DFT results

Task: estimate the mBEEF result for CaZrPt2Al (I-4m2).
Answer: volume 20.6 Å³/atom

Q: What does DFT-PBEsol give for YCuSSe (P3m1)?
A: The volume is 21.1 Å³/atom.

Q: What does DFT-PBEsol give for spinel cadmium aluminate (Fd-3m)?
A: The volume is 10.5 Å³/atom.

Task: estimate the hybrid DFT (HSE06) result for MgFe₂O₃ (C2/m) (remark: not the ground state; doubtful).
Answer: volume 9.8 Å³/atom

Q: What does Stillinger-Weber (force field) give for HgZn₄Se₂Te₃ (R3m)?
A: The volume is 27.1 Å³/atom.

Q: What does DFT (r2SCAN) give for In₃GaP₂Sb₂ (C2) (biaxial ε_∥ = +3%, (100) plane)?
A: The volume is 29.3 Å³/atom.

Task: estimate the GFN1-xTB (tight binding) result for 3R-molybdenum diselenide (+1.5% [1-100] uniaxial strain).
Answer: volume 20.4 Å³/atom

Task: estimate the SevenNet-l3i5 (machine-learned potential) result for HfNb₂TiN₂ (Pm).
Answer: volume 13.8 Å³/atom

Task: estimate the PET-MAD-S 1.6+D3(BJ) (machine-learned potential) result for MgAt₂ (P4₂/nmc).
Answer: volume 42.0 Å³/atom

Task: estimate the DFT (r2SCAN) result for Ba₂ScBiO₆ (R-3) (remark: doubtful).
Answer: volume 14.8 Å³/atom

Q: What does DFT (r2SCAN) give for Ag₂CdGeTe₂Se₂ (C2)?
A: The volume is 29.2 Å³/atom.

Task: estimate the DFT (r2SCAN) result for LaAu₂Cd (Fm-3m).
Answer: volume 23.2 Å³/atom